Calculated properties

wurtzite GaN [#186], B incorporated on the Ga sublattice; hybrid DFT (HSE06); B–N nearest-neighbour bond length for charge +1 1.52 Å; displacement of B from the lattice site in charge state +1 0.50 Å